Computed values

Calculations on substitutional phosphorus next to substitutional antimony (P(Ge)–Sb(Ge)) in Ge-I (at the measured lattice, charge 0, C3v symmetry) with GGA-PBEsol yield an average distance between the defect P and its 3 neighbouring Ge atoms in a supercell of 64 lattice sites sampled at a single k-point of 2.356 Å.